{"formula": "solid Zr(C11H19O4)2(NMe2)2 (C11H19O4 has SMILES CC(C)(C)OC(=O)C=C([O-])OC(C)(C)C)", "case": "molecular crystal, space group P-1, 4 formula units per primitive cell, hypothetical packing copied from the Ti analogue", "xc": "rev-vdW-DF2", "ρ [g/cm^3]": 1.226}
{"formula": "unpassivated (010) face of β-Ga2O3", "case": "ordered monolayer of the alcohol C18H38O (R-OH → RO* + H*, R = octadecyl, H* on a surface anion), 4.37 molecules per nm², 3 per cell", "xc": "BEEF-vdW on rev-vdW-DF2 geometries", "remark": "this kind of calculation missed its lab check; such changes were mostly too negative", "Φ_coated − Φ_uncoated (step in E_vac at zero band bending) [eV]": -1.75}
{"formula": "ZnTe (F-43m) with a substitutional nitrogen concentration of 1.1×10²¹ cm⁻³ (6.25% of the tellurium sublattice)", "case": "periodic array of neutral dopants, at the undoped r2SCAN+rVV10 lattice, no spin-orbit coupling", "xc": "TASK on r2SCAN geometries", "remark": "not checked against measurements", "valence band maximum relative to the Fermi level [eV]": 0.211, "distance of the Fermi level below the bottom of the conduction band [eV]": 2.199}
{"formula": "amorphous 4:1:1 indium-gallium-zinc oxide", "case": "O atom (neighbours Ga at 1.83 Å (which has 4 O), Zn at 1.95 Å (4 O), In at 2.08 Å (6 O); 1.52 Å from the defect) at an O vacancy (charge +2; the missing O was bonded to 2 In and 1 Ga; nearest metals Ga at 2.2 Å, In at 2.3 Å, In at 2.4 Å, Zn at 3.0 Å and In at 3.0 Å)", "xc": "HSE06 ΔSCF on r2SCAN geometries", "remark": "not checked against measurements; a learned potential made the glass; includes a lasting rearrangement of the glass; without the cell's charged background, about 0.2 eV higher per unit of positive charge", "O 1s XPS binding energy shift vs. the mean over O atoms in the defect-free film [eV]": 0.47}
{"formula": "3C-gallium phosphide", "case": "complex formed by Cd replacing Ga and O replacing P, charge -1, spin 1/2, about C3v symmetry, nucleus: Ga with 4 P at 2.36 to 2.37 Å, 3.99 Å from the atom with the most spin, mean of 3 alike", "xc": "DFT-HSE06", "remark": "this charge is never the stable one; probably depends on the cell's size; rough, as it's sensitive to the k-mesh; the isotropic part lacks core polarization", "⁶⁹Ga isotropic hyperfine coupling [MHz]": 33.5, "b(⁶⁹Ga) (axial hf term, A∥ = a + 2b) [MHz]": 1.47}
{"formula": "gaseous MoO2(OEt)", "case": "name: ethoxodioxomolybdenum", "xc": "G0W0@ωB97X-D3(BJ)//ωB97X-D3(BJ)", "remark": "not checked against measurements", "vertical ionization energy from occupied level 1 (counted from the HOMO, degenerate levels as one) [eV]": 9.0, "vertical ionization energy from occupied level 2 (counted from the HOMO, degenerate levels as one) [eV]": 11.2, "vertical ionization energy from occupied level 3 (counted from the HOMO, degenerate levels as one) [eV]": 11.5, "vertical ionization energy from occupied level 4 (counted from the HOMO, degenerate levels as one) [eV]": 12.2, "vertical ionization energy from occupied level 5 (counted from the HOMO, degenerate levels as one) [eV]": 12.5, "vertical ionization energy from occupied level 6 (counted from the HOMO, degenerate levels as one) [eV]": 12.8}
{"formula": "the reaction H2O* → OH* + H* on Ru(0001) precovered with 6.9 Cl per nm²", "case": "1.02 nm² cell", "xc": "r2SCAN+rVV10//rev-vdW-DF2", "remark": "the same calculation in rev-vdW-DF2 missed its lab check on clean surfaces' barriers", "activation energy from the adsorbed reactant [eV]": 1.40, "reverse activation barrier from the separately adsorbed products [eV]": 0.78, "TS energy vs. gas-phase reactant [eV]": 0.52, "coverage-induced shift of the transition-state energy from its clean-surface value, both relative to the gas phase [eV]": 0.40}
{"formula": "amorphous In-Ga oxide (In:Ga = 2:1)", "case": "Ga atom (bonded to 5 O; 3.75 Å from the defect) at an O vacancy with one H 2.6 Å away (charge -1; as H on metal; the missing O was bonded to 2 In and 1 Ga; the metals nearest to the vacant site are In at 1.4 Å, In at 1.9 Å, Ga at 2.2 Å, In at 3.4 Å and In at 3.4 Å)", "xc": "LAK on r2SCAN geometries", "remark": "such values missed their lab check; a learned potential made the glass; metals trap two of the electrons, and in HSE06 such forms are almost never as stable as charge +1", "⁷¹Ga QCC (C_Q) [MHz]": 27.3}
{"formula": "ordered Hf0.5Zr0.5O2", "sg": "Pc, #7", "case": "complex formed by an O-site vacancy and the H interstitial, on the O site with 2 Hf + 2 Zr neighbours at a mean 2.19 Å, net spin 1 μB at charge 0 and 0 μB at charge -1, in a metastable form at charge 0", "xc": "DFT-r2SCAN", "remark": "one charge is never the lowest (negative U); one vibration describes it poorly; such barriers missed their lab check, and real ones can be far lower", "classical electron-capture energy barrier from the crossing of the configuration-coordinate curves, initial charge 0 [eV]": 0.05, "Marcus barrier height for electron trapping at the defect with charge 0 [eV]": 0.05}
{"formula": "α-cristobalite SiO2(101) with 4.9 single silanols per nm²", "case": "band of the skeletal bend at O bonded to C and Hf (mixed with the skeletal bend at Hf bonded to two Cl and four O; one mode per cell) at the reacting site after the step O-HfCl3* + HCOOH → O-HfCl2(O2CH)* + HCl (earlier: HfCl4 binds at O-H and loses Cl as HCl), 1.6 nm² cell", "xc": "DFT-PBEsol", "remark": "not checked against measurements; another conformer than in r2SCAN+rVV10; the product may have lower forms", "absolute IR intensity A per cell (E-field perpendicular to the surface) [km/mol]": 1.0}
{"formula": "aqueous cleavage of the Si-Si bond of Si(OH)2-Si on an edge of a ten-atom cage cut from silicon and capped with H, as on a (100) face (a cluster model of silicon) by acid hydrolysis with H3O⁺", "case": "3 further explicit waters, etchant at 1 mol/L, direct path with no adduct", "xc": "PBE0-D3(BJ)/SMD//B3LYP-D4", "remark": "this method missed its lab check; probably too high, as the hydronium must stay beside the bond", "free energy of activation ΔG_act (25 °C, max. rise from reactants or any prior minimum) [kJ/mol]": 117.3, "log10 of the Eyring rate constant per bond (s⁻¹) at 25 °C and 1 M etchant": -7.7}
{"formula": "monoclinic zirconium dioxide", "case": "complex formed by C replacing O and Ga replacing Zr, charge +2, spin 1/2, on the O site with 3 Zr at a mean 2.09 Å, about C1 symmetry, nucleus: Zr with 6 O at 2.02 to 2.28 Å and 1 C at 2.68 Å, 2.68 Å from the atom with the most spin", "xc": "DFT-HSE06", "remark": "the isotropic part lacks core polarization", "axial hyperfine parameter b of ⁹¹Zr (defined by A∥ = a + 2b) [MHz]": -8.31}
{"formula": "RP Ca4Ti3O10", "case": "(001) film at 0% biaxial strain, space group P21/c", "xc": "DFT-PBEsol", "remark": "not checked against measurements; the Ruddlesden-Popper cell can't hold tilts that may lower it", "lowest zone-center optical phonon frequency of the 34-atom cell without LO-TO splitting [1/cm]": 55, "frequency of the hardest optical Γ mode in the 34-atom cell with no LO-TO correction [1/cm]": 794}
{"formula": "one S atom on free-standing graphene with a single C vacancy whose 3 rim atoms are replaced by N", "xc": "HSE06-D3(BJ) on r2SCAN+rVV10 geometries", "remark": "r2SCAN+rVV10 missed the one such barrier measured; bonds of the sheet break open; the atom probably desorbs more easily than it passes; partly strain, at r2SCAN+rVV10's lattice constant", "barrier height for translocation through the sheet starting from where it lands [eV]": 3.29}
{"formula": "CuInP2S6-type monolayer of AgAlP2Se6", "case": "in a form with no polar shift, on the polar form's lattice", "xc": "r2SCAN+rVV10", "remark": "not checked against measurements; it has no polar well", "relative energy with respect to the polar structure [meV per 10-atom cell]": 0.0}
{"formula": "amorphous gallium zinc oxide with an atomic Ga:Zn ratio of 2:1", "case": "Ga atom (bonded to 4 O; 3.84 Å from the defect) (the higher in coupling of 2 such) at an O vacancy with one H 2.5 Å away (charge -1; as H on metal; the missing O was bonded to 2 Ga and 2 Zn; the metals nearest to the vacant site are Zn at 1.6 Å, Ga at 2.1 Å, Ga at 2.2 Å, Zn at 2.4 Å and Ga at 3.6 Å)", "xc": "LAK on r2SCAN geometries", "remark": "such values missed their lab check; a learned potential made the glass; metals trap two of the electrons; the sign means little, as η is near 1", "⁷¹Ga QCC (C_Q) [MHz]": -17.9}